{"formula": "α-cristobalite SiO2(101) with 4.9 single silanols per nm²", "case": "band of the Mo-O stretch of OH bonded to Mo (one mode per cell) at the reacting site after the step O-MoCl4* + H2O + H2O → O-MoCl3(OH)* + HCl + H2O (earlier: MoCl5 binds at O-H and loses Cl as HCl), 1.6 nm² cell", "xc": "r²SCAN+rVV10", "remark": "the product may have lower forms", "d_avg of the bonds involved in the stretching mode [angstrom]": 1.868, "longitudinal Cartesian force constant between the bonded atoms [eV/Å²]": 22.3}